Compound; Symmetry; Case; Theory; Remark; Result; observed
tetragonal In3Pd12Pt; #123; substitutional cadmium on the indium site (site 1 of 2), 1/6 substitution; PBEsol; -; substitution energy E_sub 0.8 eV; -
monoclinic ordered Hf0.6Zr0.4Se2; #12; -; rVV10; doubtful; conduction-band effective mass 0.50 m₀; -
monoclinic Ga5AsNSb3; #8; -; AM05; -; mean density of states in a window of roughly ±0.4 eV centred on E_F 0.101 states/eV per atom; -
tetragonal Cu4Au; #87; -; r²SCAN+SOC; doubtful: it includes the strain energy of another functional's geometry; formation energy per atom 0.0 eV per atom; -
tetragonal NiRhMg4; #97; -; PBEsol; -; mean density of states in a window of roughly ±0.4 eV centred on E_F 0.478 states/eV per atom; -
CdHgMg2SSe3; Cm; -; PBEsol; -; "direction-averaged hole mass m_h (harmonic mean) 0.263 m₀; energy relative to the composition-weighted average of Cd2Mg2SSe3 and Hg2Mg2SSe3 in their P3m1 forms 1.252 meV per atom"; -
1T-NbSe2; P-3m1; -; r²SCAN+rVV10; -; "lattice parameter along the a axis 3.489 angstrom; c lattice constant 6.269 angstrom"; a = 3.53, c = 6.29 Å (1T)
tetragonal MgLiBN2; #119; (100) surface plane, 11.3 Å thin film; HSEsol; doubtful: it includes the strain energy of another functional's geometry; specific surface energy 0.8 J/m^2; -
triclinic Cu2NiLa; #2; -; GAM; -; mean density of states in a window of roughly ±0.2 eV centred on E_F 0.619 states/eV per atom; -
orthorhombic Al2FeMn; #63; neutral aluminum antisite on the iron site, 32-atom host supercell; PBEsol; doubtful: the result may have an error that comes from the set-up or the analysis; average displacement of first-nearest-neighbor atoms away from the defect site 0.052 angstrom; -
monoclinic ordered Ta0.25Nb0.75Al3; #10; substitutional germanium on the aluminum site (site 1 of 6), 1/24 substitution; HSEsol; -; mean density of states in a window of roughly ±0.4 eV centred on E_F 0.146 states/eV per atom; -
triclinic PbY3GeSi2; #2; -; PET-OMAD-S (machine-learned potential); -; atomic volume 22 A^3/atom; -